* Pt(110)/RhTe(10-10) junction: r2SCAN+rVV10 work of interfacial separation 2.47 J/m^2, minimum distance across the interface d_min 2.68 Å, Φ(film) − Φ(substrate) 0.61 eV